ordered Ba0.5Sr0.5Al3 [Pmm2, #25], point defect H_i by DFT-r2SCAN => binding energy for single-H insertion 0.52 eV, relaxation volume of one H interstitial -0.9 Å³, change in the cell's net magnetic moment due to a single hydrogen interstitial 0.00 μB
PaCo3 [Pm-3m, #221], point defect H_i by DFT-r2SCAN => binding energy for single-H insertion 0.08 eV, relaxation volume of one H interstitial 1.0 Å³, change in the cell's net magnetic moment due to a single hydrogen interstitial -0.73 μB
BaLaAl6 [P4/nmm, #129], point defect H_i by DFT-r2SCAN => binding energy for single-H insertion 0.62 eV, relaxation volume of one H interstitial -2.0 Å³, change in the cell's net magnetic moment due to a single hydrogen interstitial 1.25 μB
Ni3GaAl2 [P-3m1, #164], point defect H_i by DFT-r2SCAN => binding energy for single-H insertion -0.80 eV, relaxation volume of one H interstitial 3.4 Å³, change in the cell's net magnetic moment due to a single hydrogen interstitial 0.00 μB
LaPrMg4 [P4/nmm, #129], point defect H_i by DFT-r2SCAN (remark: 4f moments left out) => binding energy for single-H insertion 0.72 eV, relaxation volume of one H interstitial -3.3 Å³, change in the cell's net magnetic moment due to a single hydrogen interstitial 0.00 μB
ScNiB4 [Cmmm, #65], point defect H_i by DFT-r2SCAN => binding energy for single-H insertion -1.11 eV, relaxation volume of one H interstitial 2.3 Å³, change in the cell's net magnetic moment due to a single hydrogen interstitial 0.00 μB
Ca3Pd [Pnma, #62], point defect H_i by DFT-r2SCAN => binding energy for single-H insertion 0.83 eV, relaxation volume of one H interstitial -8.9 Å³, change in the cell's net magnetic moment due to a single hydrogen interstitial 0.00 μB